Simulation summary

HSE06 predicts that CsSiAsTe (space group No. 215) has a theoretical band-gap energy of 2.44 eV.
r2SCAN gives Li2PdH3 (space group Cmmm) a formation enthalpy of -0.39 eV per atom.
r2SCAN predicts that the (10-11) surface plane of SnAu₃Sc₃Ge₂ (space group No. 156) (remark: may be polar) has a γ_surf of 1.35 J/m2.
PBEsol, with HSE06's band energies gives LiPN2 (space group I-42d) (carriers: holes) an acoustic-phonon contribution to the hole resistivity, to the nearest 5% of 15 % and a hole density-of-states effective mass (HSE06 bands) of 3.23 m0.